DFT results

HSE06 hybrid DFT gives a (10-10)-oriented surface of Nb2RhAl3 (space group P63/mmc, hexagonal) (13.5 Å film) a theoretical E_g of 0.00 eV.
r²SCAN+rVV10 gives a (110)-oriented surface of Sc3Co2Pd (space group P4/mmm, tetragonal) (8.9 Å film) a theoretical E_g of 0.00 eV.